optB88-vdW gives platinum-site gold (site 1 of 3) in Pt5Ni3Cu8 (C2/m, No. 12) (substitution level 1/15) (remark: doubtful: it includes the strain energy of another functional's geometry) a substitution energy of 0.4 eV. HISS gives Ag5Al(0 1 0) surface (Cmmm, No. 65) (6.0 Å thick film) a density of states within about 0.2 eV of the Fermi level of 0.360 states/eV per atom. MACE-MPA-0 (machine-learned potential) predicts that Ru7Co(11-20) surface (P-6m2, No. 187) (4.0 Å thick film) has a surface energy of 3.0 J/m². r2SCAN gives Pb substituting for Sn (next to 5 As and 1 S) in Sn4As3S (Cmmm) (1 in 16) (remark: doubtful: the cells may differ in a second way, such as a distortion that only some of them made, so their differences needn't come from the stated change) a lattice constant b of 11.71 Å and a change in volume per atom of 1.394 %.